{"compound": "bare W(110)", "system": "MoCl5 adsorbed on a full inhibitor layer of hexafluoroacetylacetone (enol) (bound by Hhfac → C5HO2F6* + ½ H2; 2.0 per nm²), less one molecule per cell,, 1.48 nm² cell", "method": "transition-state theory on rev-vdW-DF2//r²SCAN+rVV10", "remark": "not checked against measurements; with estimated vibrations", "Arrhenius desorption activation energy of the intact molecule at 400 °C [eV]": 5.11, "base-10 logarithm of the rate constant for desorption of the intact molecule in s⁻¹ at 250 °C": -30.6, "base-10 logarithm of the rate constant for desorption of the intact molecule in s⁻¹ at 400 °C": -19.6, "base-10 logarithm of the rate constant for desorption of the intact molecule in s⁻¹ at 550 °C": -12.6}